Simulation summary

Crystal; Case; Functional; Remark; Quadrupole coupling C_Q of ¹⁷O [MHz]
amorphous InGaZnO₄ with a low mass density of 5.53 g cm⁻³; "O atom (bonded to 3 In and 1 Zn; 3.91 Å from the defect) at an O vacancy (charge +2; the missing O was bonded to 2 In and 1 Ga; nearest metals In at 2.1 Å, In at 2.5 Å, Ga at 2.6 Å, Ga at 3.2 Å and Zn at 3.6 Å)"; HSE06 on r2SCAN geometries; "such values missed their lab check; a learned potential made the glass; includes a lasting rearrangement of the glass"; 2.39